S1 Se3 Sn1 V1, nanosheet, -1.6% biaxial strain in its plane / PBEsol / calculated band gap: 0.00 eV
S4 Sn1 V1, nanosheet, on the lattice of NbSnS4 / PBEsol / lowest zone-center optical phonon frequency (negative if imaginary): -181.0 1/cm
Ge3 Si1 in C2/m / GFN1-xTB (tight binding) / calculated band gap: 0.16 eV
C3 Pb1 Sn2 in P3m1, -3% uniaxial strain along [0001], other dimensions held / HSE06@PBE / calculated band gap: 0.81 eV
Co6 Mn1 O8 in Fm3̄m / PET-OMat-S (machine-learned potential) (remark: not the ground state; without LO-TO splitting) / highest Γ-point phonon frequency: 528 1/cm
Pb3 Se1 Te2 in P6̄m2 / MACE-MPA-0 (machine-learned potential) / volume per atom: 34.0 Å³ per atom
N3 Nb1 Ta1 Ti1 in P6̄m2 / PBE / cell parameter a: 2.968 Å / unit-cell edge length c: 16.33 Å / D_calc: 9.697 g/cm3 / mean nearest-neighbor separation: 2.179 Å / minimum distance from Ta to its nearest neighbors: 2.179 Å / longest Ta bond length in the first coordination shell: 2.213 Å
Mg1 O2 Pb1 in P4/nmm / PBE / C13: 11.69 GPa / C33: 30.56 GPa / C44: 6.31 GPa / Voigt-Reuss-Hill Poisson ratio ν_VRH: 0.242
As1 Sc1 Se2 Te1 in R3m / PBE+D3(BJ) (remark: doubtful: the gap is so narrow that the bands may be crossed or inverted) / calculated band gap: 0.13 eV
La1 Lu1 Rb2 S4 in C2/m / HSE06@PBE / calculated lowest direct bandgap: 3.475 eV
Ge7 Si5 in P3m1, -3% biaxial strain in the (10-10) plane / PET-OMAD-S (machine-learned potential) / volume per atom: 20.6 Å³ per atom
Al1 N2 Sc1 in P3m1, -1.5% biaxial strain in the (0001) plane / PBE / cell parameter a: 3.291 Å / unit-cell edge length c: 5.287 Å / D_calc: 3.348 g/cm3 / mean nearest-neighbor separation: 1.947 Å / minimum distance from Al to its nearest neighbors: 1.895 Å / longest Al bond length in the first coordination shell: 1.974 Å